According to PBEsol on HSE06 geometries, an O vacancy with added H (charge +3; 2.7 Å into the amorphous HfO2 from the interface; nearest its centre are H at 0.0 Å, O at 1.0 Å and O at 1.5 Å) in a stack of bilayer of a-HfO$_{2}$ on top of a-InGaZnO$_{4}$ (remark: atoms' shifts narrowly missed their lab check; one small model of the interface; includes a wider rearrangement of the stack; atoms move off their sites; the passivant doesn't stay bonded at the defect) has a defect-induced initial-state Hf 4f binding-energy shift for one atom 2.7 Å from the defect center (lower-valued of 2 site types at that distance) of -0.10 eV, an initial-state contribution to the defect-induced Hf 4f binding-energy shift ΔE$_{B}$ of an individual atom 2.7 Å from the defect center (algebraically higher of 2 distinct shifts at that distance) of 0.40 eV, a defect-induced O 1s core-level binding-energy shift without final-state effects, for an individual atom 2.9 Å from the defect centre of 0.15 eV, a defect-induced Hf 4f core-level binding-energy shift without final-state effects, for an individual atom 2.9 Å from the defect centre of 0.43 eV, a defect-induced Hf 4f XPS binding energy shift in the initial-state approximation, averaged over 2 atoms located 3.0 Å from the center of the defect of 0.19 eV and a defect-induced O 1s core-level binding-energy shift without final-state effects, for an individual atom 3.1 Å from the defect centre of -0.08 eV.